formula & symmetry & case & theory & remark & result \\
\hline
cubic MgO2 & - & Cl incorporated on the O sublattice, doped with 6.25% chlorine & DFT (PBE) & - & total spin magnetic moment of the cell 1 Bohr magnetons; maximum spin magnetic moment on a single atom 0.545 Bohr magnetons \\
Bi2MnSe2Te2 & P1, no. 1 & S incorporated on the Se sublattice (next to 3 Bi), site fraction 1/8 & PBE+D3(BJ) & - & total spin magnetic moment of the cell 0.000 Bohr magnetons; maximum spin magnetic moment on a single atom 4.149 Bohr magnetons \\
ZnSiO3 & R32, no. 155 & neutral vacancy on the Zn sublattice, 40 atoms/cell & DFT (PBE) & - & total spin magnetic moment of the cell 1.96 Bohr magnetons; maximum spin magnetic moment on a single atom 0.241 Bohr magnetons \\
CrKS2 & R-3m, no. 166 & neutral vacancy on the Cr sublattice, 28 atoms/cell & optB88-vdW & - & total spin magnetic moment of the cell 15 Bohr magnetons; maximum spin magnetic moment on a single atom 2.621 Bohr magnetons \\
AcCl3 & P63/m, no. 176 & Sr incorporated on the Ac sublattice, doped with 25% strontium & r2SCANh & doubtful & total spin magnetic moment of the cell 0.232 Bohr magnetons; maximum spin magnetic moment on a single atom 0.023 Bohr magnetons \\
alpha-Co & P63/mmc, no. 194 & substitutional Mn atom, site fraction 1/36 & DFT (PBEsol) & doubtful & total spin magnetic moment of the cell 57.46 Bohr magnetons \\
scheelite-type MoPbO4 & - & Nb incorporated on the Mo sublattice, site fraction 1/4 & DFT (PBEsol) & doubtful: the moment doesn't fit the electron count, so bands are partly filled on this k-mesh & total spin magnetic moment of the cell 0.528 Bohr magnetons; maximum spin magnetic moment on a single atom 0.045 Bohr magnetons \\
ordered Ga0.5Al0.5As & Pmn21, no. 31 & Pb incorporated on the Al sublattice, site fraction 1/8 & DFT (PBE) & doubtful & total spin magnetic moment of the cell 0.300 Bohr magnetons; maximum spin magnetic moment on a single atom 0.026 Bohr magnetons \\
SnGeSiN4 & Cc & Nb substituting for Sn, 1 in 4 & DFT (PBE) & - & total spin magnetic moment of the cell 0.926 Bohr magnetons; maximum spin magnetic moment on a single atom 0.440 Bohr magnetons \\
ScYB2O6 & R-3, no. 148 & neutral vacancy on the Y sublattice, 40 atoms/cell & DFT (PBE) & - & total spin magnetic moment of the cell 3 Bohr magnetons; maximum spin magnetic moment on a single atom 0.193 Bohr magnetons \\
GaNO4 & I-4, no. 82 & Sn incorporated on the Ga sublattice, site fraction 1/4 & DFT (PBEsol) & - & total spin magnetic moment of the cell 0.999 Bohr magnetons; maximum spin magnetic moment on a single atom 0.299 Bohr magnetons \\
ordered Ta0.5Nb0.5N & Imm2, no. 44 & Hf incorporated on the Ta sublattice, site fraction 1/9 & DFT (PBEsol) & doubtful & total spin magnetic moment of the cell 0.002 Bohr magnetons; maximum spin magnetic moment on a single atom 0.000 Bohr magnetons \\
ordered Ge1.5Si1.5N4 & Pm, no. 6 & neutral vacancy on the N sublattice (site 5 of 8), 28 atoms/cell & DFT (PBEsol) & doubtful & total spin magnetic moment of the cell 0.386 Bohr magnetons; maximum spin magnetic moment on a single atom 0.041 Bohr magnetons \\
chalcopyrite GaAgS2 & I-42d, no. 122 & neutral vacancy on the Ag sublattice, 32 atoms/cell & DFT-LDA & doubtful & total spin magnetic moment of the cell 0.006 Bohr magnetons; maximum spin magnetic moment on a single atom 0.001 Bohr magnetons \\
SnSiO4 & Cmmm & N substituting for O (4-fold site), 6.25% N & r2SCAN meta-GGA & - & total spin magnetic moment of the cell 0.999 Bohr magnetons \\
ordered Zn2Sn0.5Si0.5O4 & F-43m, no. 216 & N incorporated on the O sublattice (1-fold site), site fraction 1/32 & HSE06 hybrid DFT & - & total spin magnetic moment of the cell 1 Bohr magnetons; maximum spin magnetic moment on a single atom 0.482 Bohr magnetons \\
HfSiO4 & P21, no. 4 & Fe incorporated on the Si sublattice (site 1 of 2), site fraction 1/4 & RPBE+U & - & total spin magnetic moment of the cell 4 Bohr magnetons; maximum spin magnetic moment on a single atom 3.522 Bohr magnetons \\
alpha-Si3N4 & P31c, no. 159 & neutral vacancy on the N sublattice (site 4 of 4), 28 atoms/cell & DFT (PBEsol) & - & total spin magnetic moment of the cell 0.999 Bohr magnetons; maximum spin magnetic moment on a single atom 0.106 Bohr magnetons \\
GaAl2P2As & Imm2, no. 44 & neutral Ga-on-As antisite, 30 atoms/cell & PBE+D3 & doubtful: the moment doesn't fit the electron count, so bands are partly filled on this k-mesh & total spin magnetic moment of the cell 0.649 Bohr magnetons; maximum spin magnetic moment on a single atom 0.071 Bohr magnetons \\
chalcopyrite CuGaTe2 & I-42d & Co substituting for Cu, under +1.6% of biaxial strain in the (001) plane, 1 in 8 & DFT (PBE) & - & total spin magnetic moment of the cell 2.074 Bohr magnetons; maximum spin magnetic moment on a single atom 1.652 Bohr magnetons \\
ordered Mg0.5Cd0.5SnO3 & R3, no. 146 & In incorporated on the Sn sublattice (site 1 of 2), site fraction 1/8 & RPBE & - & total spin magnetic moment of the cell 0.999 Bohr magnetons; maximum spin magnetic moment on a single atom 0.083 Bohr magnetons \\
BN & - & Ge incorporated on the N sublattice in a sheet, site fraction 1/16 & DFT-LDA & - & total spin magnetic moment of the cell 1 Bohr magnetons; maximum spin magnetic moment on a single atom 0.750 Bohr magnetons \\
SiGe5N8 & Pm & neutral N vacancy (site 1 of 8), 28-atom cell & PW91 & doubtful & total spin magnetic moment of the cell 0.263 Bohr magnetons; maximum spin magnetic moment on a single atom 0.055 Bohr magnetons \\
M'-TaYO4 & - & N incorporated on the O sublattice (4-fold site), doped with 12.5% nitrogen & SCAN & - & total spin magnetic moment of the cell 1 Bohr magnetons; maximum spin magnetic moment on a single atom 0.258 Bohr magnetons \\